First-principles data

At the HSE06 level, MnPt3Cu (Cmcm, #63) (remark: not the ground state) shows a density of states within about 0.2 eV of the Fermi energy of 0.361 states/eV per atom, a spin polarization near E_F of -10.92 % and a largest on-site spin moment of 4.322 μB.

At the PBEsol level, InAl8 (I4/mmm, #139) shows a density of states within about 0.2 eV of the Fermi energy of 0.430 states/eV per atom.